Y5PtIn2 (space group Pbam, no. 55) was studied in DFT-r2SCAN, where its bare conduction-electron plasma energy Ep equals 2.03 eV, its lowest principal unscreened plasma frequency equals 1.51 eV, its lowest bulk plasmon energy equals 12.36 eV, its Q_LSP (−ε′/ε″) at 633 nm equals 0.27, its percentage of solar radiation absorbed by an opaque slab equals 45 % and its luminous transmittance T_lum for a 10 nm thin film equals 35 %. sarcopside-type Co3(PO4)2 (space group P21/c, no. 14) was studied in r²SCAN+U, where its effective electron mass at 15° to the c direction equals 8.9 mₑ and its electron eff. mass (15° off the (100) normal) equals 14 mₑ. Ti3MoNi (space group Cmcm, no. 63) was studied in DFT-r2SCAN, where its mean atoms-in-molecules (AIM) charge on Ti equals 0.90 e, its mean atoms-in-molecules (AIM) charge on Mo equals -1.31 e and its mean atoms-in-molecules (AIM) charge on Ni equals -1.39 e. K5NbO5 (space group C2/c, no. 15) was studied in r²SCAN shifted to the HSE06 gap, where its n(589 nm) at 45° from the a axis equals 1.75, its index of refraction along b at a wavelength of 589 nm equals 1.75 and its refractive index at 589 nm at 27° to the c axis equals 1.79.